Calculations on the Cu–α-Ga$_{2}$O$_{3}$(0001) interface with DFT-r2SCAN yield an energy per unit interface area of 1.81 J/m².

Calculations on the Mg$_{3}$Ti–amorphous HfSiO$_{4}$ interface with r2SCAN with HSE06 band edges (remark: a learned potential made the glass; doubtful) yield a p-type Schottky barrier of 5.047 eV.